Simulation summary

single B atom inserted into amorphous Ti₃₅Al₁₅N₅₀, in one cell, at the most stable site, with nearby atoms N 1.44, Ti 2.06, Al 2.19, Ti 2.19, Ti 2.24, Ti 2.38 Å away, without zero-point energy / r²SCAN (remark: not checked against measurements; a site's energy may be too low, if the glass itself settled; a cell of the glass isn't fully settled; a most stable site has a host atom moved to another place, and a lower one may have been missed; a learned potential made the glass) / minimum solution energy over sites, per atom, relative to α-rhombohedral B: -0.68 eV
single S atom inserted into amorphous TiSi, in one cell, at the most stable site, with nearby atoms Ti 2.28, Ti 2.30, Ti 2.38, Ti 2.50, Ti 2.54, Ti 2.69, Ti 2.72 Å away, without zero-point energy / r²SCAN (remark: not checked against measurements; a site's energy may be too low, if the glass itself settled; a most stable site has a host atom moved to another place, and a lower one may have been missed; a learned potential made the glass) / incorporation energy per atom at the most stable site (triplet S₂ gas reference): -2.30 eV